First-principles data

| Crystal | Space group | Case | Functional | Calculated minimum direct band gap [eV] |
|---|---|---|---|---|
| cubic Cd2Sb2O7 (cadmium pyroantimonate) | Fd-3m | (001) in-plane biaxial strain of -3%, no out-of-plane cell relaxation | HSE06@PBE | 2.419 |
| cubic KLaHf2O6 | Fm-3m | with the lattice vectors of KLaTi2O6 | HSEsol | 4.879 |